Calculated properties

Formula & Case & Theory & Remark & Solute segregation energy from its most stable site in bulk Mo to the most favourable segregation site (negative for exothermic segregation) [eV] \\
\hline
Ti at the Σ5 (001) twist grain boundary in bcc Mo & 1.01 solute atoms per nm² & PBEsol & the same calculation in r2SCAN missed its lab check; the solute's site lies off the boundary plane & 0.18 \\